At the r2SCAN+rVV10 level, titanium(II) chloride (TiCl2) in Fmm2, #42 (+1% equibiaxial strain in (010)) shows a hole mass (harmonic mean over directions) of 1.311 m_e, an energy relative to the unstrained cell of 1.811 meV/atom and a mean in-plane stress, positive in tension of 1.700 GPa. According to PBEsol, rubidium lithium copper arsenide (RbLiCuAs) in P21/m, #11 (under biaxial strain of +3% in the (001) plane, other dimensions fixed) has a hole mass (harmonic mean over directions) of 0.476 m_e, an energy relative to the unstrained cell of 8.654 meV/atom and a mean in-plane stress, positive in tension of 1.753 GPa. According to LDA, C8H8BrNSe2 in P21 (remark: doubtful) has a hole mass (harmonic mean over directions) of 4.360 m_e. At the r2SCAN+D3(BJ) level, C6HCl2N3O6 in C2, #5 (remark: doubtful) shows a hole mass (harmonic mean over directions) of 6.694 m_e.